Computed values

With HSE06, we obtain for GaAlBeTe4 [I-4] (1 + 1 superlattice) a volume of 28.8 Å³ per atom.
In the lab, CMo2 (β, hexagonal, P63/mmc) shows a formation enthalpy of -46 kJ/mol (298 K). Calculations on CMo2 [P-3m1] with RPA@r2SCAN yield an energy of formation of -0.08 eV per atom.
With r²SCAN, we obtain for Sn2MgCaO6 [C2/m] (2 + 2 superlattice) (remark: doubtful) a hole mass (harmonic mean over directions) of 3.329 m_e.
Calculations on Ir3Nb [Pm-3m] with LAK yield a density of states within about 0.4 eV of the Fermi level of 0.364 states/eV per atom.
With TPSS, we obtain for InAlK2Sb2 [P2/m] (2 + 2 superlattice) (remark: doubtful: it includes the strain energy of another functional's geometry) an energy of formation of -0.31 eV per atom.
Calculations on GaAlNb2Zr2 [P4/nmm] (2 + 2 superlattice) with r²SCAN yield a volume of 19.2 Å³ per atom.
With r²SCAN, we obtain for Al4N2PAs [Amm2] a density of states within about 0.4 eV of the Fermi level of 0.099 states/eV per atom.
With PET-MAD-S 1.6 (machine-learned potential), we obtain for Cu3YAs2 [P-3m1] a volume of 16.2 Å³ per atom.
Calculations on an ultrathin sheet of gallium selenide with HSEsol yield a calculated band gap of 2.68 eV.
With PBEsol, we obtain for Sc4Te2SeS [R3m] (1 + 1 superlattice) a density of states within about 0.4 eV of the Fermi level of 0.396 states/eV per atom.
Calculations on BaPtInGe2 [I4mm] with MS2 (remark: doubtful: it includes the strain energy of another functional's geometry) yield an energy of formation of -0.63 eV per atom.
With MACE-MPA-0 (machine-learned potential), we obtain for MnCr [P4/mmm] (3 + 3 superlattice) a volume of 11.8 Å³ per atom.
Calculations on BaSrC4 [C2/m] (2 + 2 superlattice) with r²SCAN yield a hole mass (harmonic mean over directions) of 3.479 m_e.
With r2SCAN+rVV10, we obtain for PbSnBa2O6 [P4/mmm] (2 + 2 superlattice) an energy of formation of -2.26 eV per atom.
With PET-OMat-S (machine-learned potential), we obtain for AgNiCu2Co2 [Amm2] (1 + 1 superlattice) a shear modulus (Hill average) of 49.11 GPa, a Young's modulus (Hill average) of 132.8 GPa, a highest zone-centre vibration of the computed cell of 248.3 cm⁻¹, a Poisson's ratio (Hill average) of 0.352, a longitudinal speed of sound in a polycrystal of 4.836 km/s and a transverse speed of sound in a polycrystal of 2.312 km/s.
With PBEsol, we obtain for Cd3Tm [Pm-3m] a lattice constant a of 4.533 Å, a density of 9.026 g/cm³, a mean distance to the nearest neighbour of 3.205 Å and a mean distance from Cd to its 12 nearest neighbours of 3.205 Å.